crystal & space group & case & functional & volume [Å³/atom] \\
\hline
Ca$_3$La$_6$BC$_2$Ga$_3$ & C2/m, #12 & - & DFT (r2SCAN) & 27.2 \\
C$_2$H$_6$Zn & P2$_1$/c, #14 & - & PET-MAD-S 1.6+D3(BJ) (machine-learned potential) & 9.5 \\
Hf$_5$MoCo$_4$ & P4/mmm, #123 & - & DFT (PBEsol) & 15.6 \\
Sr$_2$Zn$_3$Al$_5$ & P$\bar{4}$m2, #115 & -1.5% biaxial strain in the (110) plane & PET-OMAD-S (machine-learned potential) & 20.1 \\